Calculated properties

Si(110), with one H on each top Si atom, then modified (added H: 4.8 per nm²), recoil ejection of SiH3 from the surface, 4.104 eV center-of-mass recoil of SiH₃ along the outward normal, with its Si atom 0.97 Å below the highest atom and 1 Si-Si bond to the substrate, cell area 1.25 nm², T = 0 K, one trajectory by r²SCAN molecular dynamics => max atomic displacement (slab atoms, at the time of SiH₃ escape) 0.43 Å
HF-modified H:Si₀.₅Ge₀.₅(100)-(2×1) (0.8 added HF/nm², originally one H per dimer atom), recoil ejection of SiHF from the surface, single trajectory, recoil energy 7.019 eV, whole SiHF group kicked along the outward surface normal, 2 Si–Si bonds to the surface, group's Si atom 1.47 Å below the topmost atom, 1.22 nm² cell, 0 K by r²SCAN molecular dynamics => max atomic displacement (slab atoms, at the time of SiHF escape) 0.59 Å